First-principles data

According to r2SCAN+rVV10, ScHCl (space group R-3m) has a Sc 3d contribution to N(E_F) in states per eV per Sc atom of 0.55, a H 1s contribution to N(E_F) in states per eV per H atom of 0.001 and a Cl 3p contribution to N(E_F) in states per eV per Cl atom of 0.010. According to DFT-r2SCAN, CuZnGaF6 (space group P-31c, No. 163) has a Cu 3d contribution to N(E_F) in states per eV per Cu atom of 0.40, a Zn 3d contribution to N(E_F) in states per eV per Zn atom of 0.00, a Ga 4s contribution to N(E_F) in states per eV per Ga atom of 0.001, a Ga 4p contribution to N(E_F) in states per eV per Ga atom of 0.001 and a F 2p contribution to N(E_F) in states per eV per F atom of 0.003.